Within the study of adsorption in the RPA (on RPBE's orbitals and structures), the (100) surface plane of TaNiPd4Au4 (space group No. 12) is found to have an energy of CO on one atom less that at its best other site, in the RPA of -0.39 eV. The (001) surface plane of Rh2InSn2Sb (space group No. 42) (sites: 2) was studied in the study of adsorption in the RPA (on RPBE's orbitals and structures), where its energy of CO on one atom less that at its best other site, in the RPA equals -0.23 eV. The (0001) surface of V4Pd2C3 (space group P-3m1) was studied in the study of adsorption in the RPA (on RPBE's orbitals and structures), where its energy of CO on one atom less that at its best other site, in the RPA equals -0.08 eV. The (0001) surface of Nb2C (space group P-3m1) (sites: 2) was studied in the study of adsorption in the RPA (on RPBE's orbitals and structures), where its energy of CO on one atom less that at its best other site, in the RPA equals 0.76 eV. Within the study of adsorption in the RPA (on RPBE's orbitals and structures), the (001) surface plane of Rh2In3Sb (space group No. 42) (sites: 2) is found to have an energy of CO on one atom less that at its best other site, in the RPA of -0.19 eV. The (010) surface of TiRh3Al2 (space group Immm) was studied in the study of adsorption in the RPA (on RPBE's orbitals and structures), where its energy of CO on one atom less that at its best other site, in the RPA equals -0.12 eV. Within the study of adsorption in the RPA (on RPBE's orbitals and structures), the (10-14) surface plane of CaTaN2 (space group No. 166) (sites: 2) is found to have an energy of CO on one atom less that at its best other site, in the RPA of 0.28 eV.